First-principles data

w-BN (P63mc), -1.6% uniaxial strain along [11-20] by PBE => mean transverse strain 0.147 %
hexagonal CoAgRu₂ (P6/mmm) by r²SCAN => density of states within about 0.4 eV of the Fermi level 0.781 states/eV per atom, spin polarisation near the Fermi level -49.35 %, largest spin moment on one atom 2.494 μB